## atomic Rh adsorbed on Al/Rh-terminated RhAl(110) precovered with 11.9 Al per nm², in-plane cell area 1.01 nm²
rev-vdW-DF2 results
shortest Rh-Al distance (adsorbate Rh, surface Al): 2.55 Å
minimum Rh-Rh bond length between adsorbate and surface: 3.00 Å